{"formula": "IrRuNi6Ge2Si6", "sg": "No. 146", "xc": "DFT-r2SCAN", "E_form [eV atom⁻¹]": -0.4}
{"formula": "Sc2AsTe", "sg": "No. 12", "xc": "rev-vdW-DF2", "density of states N(E) averaged over approximately E_F ± 0.4 eV [states/eV per atom]": 0.487}
{"formula": "Mg3RuRh2Sn3", "sg": "No. 189", "case": "(10-10) surface, film 13.0 angstroms in thickness", "xc": "rMS-RPBEl", "work function φ [eV]": 4.1}
{"formula": "PtPd3Cu3", "sg": "R-3", "xc": "DFT-HSE06", "density of states N(E) averaged over approximately E_F ± 0.4 eV [states/eV per atom]": 0.570}
{"formula": "SrMgAu5", "sg": "I-4m2", "case": "(100) surface, 7.1 Å film", "xc": "DFT-PBEsol", "remark": "doubtful", "work function φ [eV]": 4.5}
{"formula": "LiRhSe2", "sg": "P-3m1", "case": "(10-10) surface, 9.8 Å film", "xc": "DFT-r2SCAN", "work function φ [eV]": 5.3}
{"formula": "In7AlP4As4", "sg": "No. 6", "case": "neutral In vacancy (site 7 of 7), 32-atom host supercell, chemical potentials taken from the elemental phases", "xc": "r2SCAN+D3(BJ)-ATM", "formation energy [eV]": 4.2}
{"formula": "Hf3Te2", "sg": "I4/mmm", "case": "Gd substituting for Hf (10-fold site), 1 in 15", "xc": "rVV10", "lattice parameter a [Å]": 3.738, "cell length c [Å]": 18.59, "mean dopant-site bond length (CN = 10) [Å]": 3.181, "ΔV_atom/V_atom [%]": 1.331}